Computed values

Compound; System; Theory; Remark; In-P Wiberg bond order (bond to the leaving group); Intrinsic atomic orbital charge on the central In [e]; Intrinsic atomic orbital charge on the leaving P [e]
TS1 for aqueous H2O2 oxidation of the In-P bond in the InP cluster In(OH)2(H2O)-PH2; "1 further explicit water, etchant at 1 mol/L, multistep oxidation; at this point: P-O forms, O-O breaks and H transfer"; ωB97M-V/SMD//B3LYP-D4; probably too high, as this functional overestimates saddles with a long O-O bond; 0.78; 1.37; -0.07